First-principles data

| compound | system | method | remark | intensity-weighted average harmonic wavenumber [cm⁻¹] |
|---|---|---|---|---|
| α-cristobalite SiO2(101) with 4.9 single silanols per nm² | band of the bend of OH bonded to Si (mixed with the Si-O stretch of OH bonded to Si; motion of the slab's own bonds; 3 modes per cell) at the reacting site before the step O-H* + Si(nPr)(OMe)3 → O-Si(nPr)(OMe)2* + MeOH, 1.6 nm² cell | rev-vdW-DF2 | such values missed their lab check in r2SCAN+rVV10 | 977 |